PBEsol ΔSCF on r2SCAN+rVV10 geometries run on hydroxylated monoclinic HfO2(001), with 7.6 bridging OH per nm², surface Hf atom (bonded to 6 O, and to O of the adsorbate; 1.0 Å below the adsorbate-free surface's top heavy atom) beside the adsorbed product of the step O-H* + O-MoO2Cl* → (O)2MoO2* + HCl (earlier: MoO2Cl2 binds at O-H and loses Cl as HCl), coverage 0.95 per nm² (remark: its lab check passed, but had no case like this; its calibration, in a metal, may not carry over; the product may have lower forms; less sure for a transition metal in a compound) finished: EB(Hf 4f7/2) (adsorbate-free surface E_vac = 0, calibrated to one experimental line) = 20.99 eV